In the lab, LiInTe2 (tetragonal, I-42d) shows a density of 4.87 g/cm³. According to HSE06 hybrid DFT, LiInTe$_2$ in Pnnm, #58 has a lattice parameter along the a axis of 6.943 Å, a b-axis length of 7.427 Å, a unit cell dimension c of 4.238 Å, a ρ of 5.729 g/cm^3, an average nearest-neighbor distance of 2.925 Å and a mean separation ⟨d⟩ between indium and its 6 closest neighbors of 2.985 Å.